First-principles data

We ran DFT-r2SCAN on intermetallic PdCu3Al2 (Fddd) and found that its colour CIELAB (L*) is 78, its colour CIELAB (a*) is 12, its colour CIELAB (b*) is 3 and its colour CIELAB (C*) is 12.
We ran DFT-r2SCAN on Ba3Cu2Si4 (C2/m) and found that its colour CIELAB (L*) is 64, its colour CIELAB (a*) is 3, its colour CIELAB (b*) is -3 and its colour CIELAB (C*) is 4.